DFT results

B1 Fe1 Pd3 [Pnma, orthorhombic] / DFT-r2SCAN / largest atomic moment 3.44 μB / magnetisation 0.00 T / size of the spin polarisation at Fermi level 0.0 % / lead of parallel spins over the best other order -7 meV per magnetic atom
Al1 Cu1 Mn2 [P4/nmm, tetragonal] / r2SCAN+rVV10 / largest atomic moment 3.69 μB / magnetisation 0.15 T / size of the spin polarisation at Fermi level 37 % / lead of parallel spins over the best other order -89 meV per magnetic atom